{"formula": "alpha-HIO3", "xc": "r2SCAN+D4", "net magnetization [μ_B/atom]": 0.0}
{"formula": "ordered GaSb0.5P0.5", "sg": "No. 122", "xc": "HSE06 hybrid DFT", "net magnetization [μ_B/atom]": 0.0}
{"formula": "Br6 Ca1 Cs2 Tl1", "sg": "No. 225", "xc": "r2SCAN+rVV10", "net magnetization [μ_B/atom]": 0.0}
{"formula": "cubic antiperovskite Mg3SbN", "xc": "HSE06 hybrid DFT", "net magnetization [μ_B/atom]": 0.0}
{"formula": "Bi4 Cs3", "sg": "No. 71", "xc": "r2SCAN meta-GGA", "net magnetization [μ_B/atom]": 0.0}
{"formula": "Sm3Mg2In", "sg": "P-3m1", "xc": "r2SCAN meta-GGA", "remark": "4f moments left out", "net magnetization [μ_B/atom]": 0.0}
{"formula": "In1 La1 O1", "sg": "No. 129", "xc": "r2SCAN+rVV10", "net magnetization [μ_B/atom]": 0.0}
{"formula": "CuCdSeI", "sg": "Pna21", "xc": "r2SCAN+rVV10", "net magnetization [μ_B/atom]": 0.0}
{"formula": "Cu2 Se3 Si1", "sg": "No. 9", "xc": "optB88-vdW", "net magnetization [μ_B/atom]": 0.0}
{"formula": "Ba2 Mg1 S3", "sg": "No. 62", "xc": "r2SCAN+rVV10", "net magnetization [μ_B/atom]": 0.0}
{"formula": "Sr6CdZr(BO3)6", "sg": "R-3", "xc": "r2SCAN meta-GGA", "net magnetization [μ_B/atom]": 0.0}
{"formula": "Ba2 O9 Ta3", "sg": "No. 164", "xc": "r2SCAN meta-GGA", "net magnetization [μ_B/atom]": 0.0}
{"formula": "O6 Sc2 Te1", "sg": "No. 150", "xc": "r2SCANh", "net magnetization [μ_B/atom]": 0.0}
{"formula": "As2 Ba1 P1", "sg": "No. 12", "xc": "r2SCAN+rVV10", "net magnetization [μ_B/atom]": 0.0}
{"formula": "HgIn6Te4", "sg": "P-1", "xc": "r2SCAN+rVV10", "net magnetization [μ_B/atom]": 0.0}
{"formula": "ilmenite-type TiSnO3", "xc": "r2SCAN+rVV10", "net magnetization [μ_B/atom]": 0.0}
{"formula": "Er5 N8 Zr3", "sg": "No. 166", "xc": "r2SCAN meta-GGA", "remark": "4f moments left out", "net magnetization [μ_B/atom]": 0.0}
{"formula": "Nb1 Rh2", "sg": "No. 65", "xc": "r2SCAN meta-GGA", "net magnetization [μ_B/atom]": 0.0}
{"formula": "scheelite-type EuMoO4", "xc": "r2SCAN meta-GGA", "net magnetization [μ_B/atom]": 1.2}
{"formula": "Cu2 Ge1 Se1 Te2", "sg": "No. 9", "xc": "r2SCAN meta-GGA", "net magnetization [μ_B/atom]": 0.0}
{"formula": "Ba3 O5 Ti1", "sg": "No. 130", "xc": "r2SCAN meta-GGA", "net magnetization [μ_B/atom]": 0.0}
{"formula": "Ca6 O8 Ti1", "sg": "No. 225", "xc": "r2SCAN+rVV10", "net magnetization [μ_B/atom]": 0.0}
{"formula": "Ge4 Sc1 Zr1", "sg": "No. 38", "xc": "r2SCAN meta-GGA", "net magnetization [μ_B/atom]": 0.0}
{"formula": "In3 Mg2 Y1", "sg": "No. 71", "xc": "r2SCAN meta-GGA", "remark": "the magnetic order is undecided", "net magnetization [μ_B/atom]": 0.1}